RaSrMgWO6 (F-43m) was studied in r²SCAN shifted to the HSE06 gap, where its lowest photon energy with direct absorption coefficient α_dir ≥ 10 μm⁻¹ equals 4.92 eV, its absorption coefficient at 589 nm from direct transitions equals 0.00 per μm and its theoretical maximum power conversion efficiency of a 0.5 μm thick solar cell from direct absorption equals 0.0 %.
Within r²SCAN shifted to the HSE06 gap, Y2Zr2O7 pyrochlore is found to have a lowest photon energy with direct absorption coefficient α_dir ≥ 10 μm⁻¹ of 6.04 eV, an absorption coefficient at 589 nm from direct transitions of 0.00 per μm and a theoretical maximum power conversion efficiency of a 0.5 μm thick solar cell from direct absorption of 0.0 %.
BaYMnSe4 (P-1) was studied in r²SCAN+rVV10 shifted to the HSE06 gap, where its lowest photon energy with direct absorption coefficient α_dir ≥ 10 μm⁻¹ equals 1.08 eV and its theoretical maximum power conversion efficiency of a 0.5 μm thick solar cell from direct absorption equals 30.4 %.
Cs2RbAlCl6 (Fm-3m) was studied in r²SCAN+rVV10 shifted to the HSE06 gap, where its lowest photon energy with direct absorption coefficient α_dir ≥ 10 μm⁻¹ equals 7.39 eV, its absorption coefficient at 589 nm from direct transitions equals 0.00 per μm and its theoretical maximum power conversion efficiency of a 0.5 μm thick solar cell from direct absorption equals 0.0 %.
Sr12Zn2Co6O25 (C2/m) was studied in r²SCAN+U shifted to the HSE06 gap, where its lowest photon energy with direct absorption coefficient α_dir ≥ 10 μm⁻¹ equals 1.97 eV and its theoretical maximum power conversion efficiency of a 0.5 μm thick solar cell from direct absorption equals 18.2 %.
Within r²SCAN+rVV10 shifted to the HSE06 gap, Rb2RhSe2 (Immm) is found to have a lowest photon energy with direct absorption coefficient α_dir ≥ 10 μm⁻¹ of 1.55 eV and a theoretical maximum power conversion efficiency of a 0.5 μm thick solar cell from direct absorption of 29.3 %.
RaEuHfSnO6 (F-43m) was studied in r²SCAN shifted to the HSE06 gap, where its lowest photon energy with direct absorption coefficient α_dir ≥ 10 μm⁻¹ equals 4.33 eV, its absorption coefficient at 589 nm from direct transitions equals 0.00 per μm and its theoretical maximum power conversion efficiency of a 0.5 μm thick solar cell from direct absorption equals 0.1 %.
winstanleyite (TiTe3O8) was studied in r²SCAN shifted to the HSE06 gap, where its lowest photon energy with direct absorption coefficient α_dir ≥ 10 μm⁻¹ equals 4.30 eV, its absorption coefficient at 589 nm from direct transitions equals 0.00 per μm and its theoretical maximum power conversion efficiency of a 0.5 μm thick solar cell from direct absorption equals 0.0 %.